Calculated properties

[HSE06] bixbyite In2O3 (Ia-3), Al on In's site next to Al on In's site, charge +1, spin 1/2, on the In site with 6 O at a mean 2.18 Å and the In site with 6 O at a mean 2.19 Å, about C1 symmetry, nucleus: In with 6 O at 2.13 to 2.25 Å, 3.88 Å from the atom with the most spin: quadrupolar coupling constant CQ of ¹¹⁵In = -94.4 MHz, EFG asymmetry (Vxx − Vyy)/Vzz = 0.22, Voronoi spin population of the atom = 0.000 electrons, s-orbital spin population in the atom's PAW sphere = -0.002 electrons, integrated d spin density inside the atomic PAW sphere = 0.002 electrons